Calculated properties

With HSE06@PBE, we obtain for MgZn2S2Se (No. 156) a computed minimum direct band gap of 2.648 eV.

With PET-MAD-S 1.6 (machine-learned potential), we obtain for the (11-20) facet of NbGaC2 (No. 164) (d_slab = 3.5 Å) a surface energy of 1.8 J m-2.